Calculated properties

| Compound | Case | Theory | Remark | Result |
|---|---|---|---|---|
| bare monoclinic HfO2(001) | ordered monolayer of the thiol C11H22S (R-SH → RS* + H*, R = undec-10-enyl, H* on a surface anion), 3.79 molecules per nm², 1 per cell | rev-vdW-DF2 | this kind of calculation missed its lab check; such changes were mostly too negative; the surface may rebuild to a lower form | change in work function on coating (the step in the vacuum level, with no band bending) -0.23 eV |
| gaseous SiMe3(nPr) | name: trimethyl(propyl)silane | binary-encounter-Bethe (BEB) theory on G0W0 levels//ωB97X-D3(BJ) | not checked against measurements | total electron-impact ionization cross section at 12 eV 0.519 Å²; total electron-impact ionization cross section at 15 eV 2.74 Å²; total electron-impact ionization cross section at 20 eV 8.12 Å²; total electron-impact ionization cross section at 30 eV 15.7 Å²; total electron-impact ionization cross section at 50 eV 21.4 Å²; total electron-impact ionization cross section at 70 eV 22.3 Å² |
| clean GaP(001)-2×4 with mixed dimers | reaction Sb(CH3)3(g) → Sb(CH3)2* + CH3* (dissociative adsorption; Sb(CH3)2 goes to the P atom and CH3 to the Ga atom) at the two atoms of one dimer (bare Ga and bare P), 2.36 nm² cell | HSE06-D3(BJ)//r2SCAN+rVV10 | not checked against measurements | adsorption energy before reaction (negative if bound) -1.12 eV; reaction energy (from the separated reactants to the product) -1.47 eV |
| amorphous indium gallium zinc oxide with an atomic ratio of In:Ga:Zn = 2:3:1 | In atom (with a share of the trapped electrons; neighbours O at 2.16, 2.21, 2.22, 2.30 and 2.38 Å; nearest metal Ga at 2.72 Å; 2.41 Å from the defect) at an O vacancy (charge 0; the missing O was bonded to 2 In and 1 Ga; nearest metals Ga at 1.5 Å, In at 2.4 Å, In at 2.5 Å, Zn at 2.9 Å and Ga at 2.9 Å) | DFT (r2SCAN) | not checked against measurements; a learned potential made the glass; with the core hole its sign may differ | initial-state In 1s binding-energy shift (relative to its element's mean in the defect-free film) -0.18 eV; initial-state In 1s binding-energy shift (relative to the same atom without the defect) 0.05 eV |
| a shorted capacitor of polar (Pca21) ZrO2 (001) between Ti-ended TiN(111) electrodes | 8 cation planes thick, rock-salt TiN strained to fit the film, abrupt single-domain model, polarization counted from cubic fluorite, with 1/2 H added for each outermost cation at its top interface, at the top electrode | RPBE on r2SCAN+rVV10 geometries | the same calculation in r2SCAN+rVV10 missed its lab check; a band edge is near the Fermi level in r2SCAN+rVV10, so carriers may spill into the film; electrons in the film probably pin an interface's barrier; includes any change in the interface's bonding | change in the electron barrier on polarization switching (pointing away from the electrode minus toward it) 0.07 eV |
| single N atom inserted into amorphous Ti₃₅Si₂₂N₄₃ | mean over cells, without zero-point energy | PBEsol on rescaled r2SCAN geometries | not checked against measurements; a most stable site has a host atom moved to another place, and a lower one may have been missed; exchange with the host's own atoms wasn't searched, and may be easier; for H in metallic glasses such barriers are mostly above the measured ones; a learned potential made the glass | activation energy of diffusion 2.26 eV |
| an O vacancy near the interface of monoclinic ZrO2(001) on amorphous SiO2 | 2.6 Å into the monoclinic ZrO2 from interface 2, at a site bonded to 4 Zr | DFT (r2SCAN) | one site in one model; the same calculation in HSE06 missed its lab check | transition level above valence band of monoclinic ZrO2 (+2/+1) 3.04 eV; transition level above valence band of monoclinic ZrO2 (+1/0) 3.25 eV |
| wet-etch step in which aqueous NH₂O⁻ cleaves the SiC or SiCO model cluster Si(OH)₂F-CH₂SiH₃ at the Si-C bond | 3 further explicit waters, etchant at 1 mol/L, associative path | ωB97M-V/SMD//B3LYP-D4 | this method missed its lab check | electronic energy of the reactant complex relative to the separated reactants -98.2 kJ/mol; electronic energy of the first transition state relative to the separated reactants (Si-O forms and 2 H transfers) -37.6 kJ/mol; electronic energy of the first intermediate relative to the separated reactants (adduct) -91.3 kJ/mol; electronic energy of the second transition state relative to the separated reactants (Si-O forms) -31.3 kJ/mol; electronic energy of the second intermediate relative to the separated reactants (adduct) -42.3 kJ/mol; electronic energy of the third transition state relative to the separated reactants (Si-C breaks and H transfer) 34.7 kJ/mol |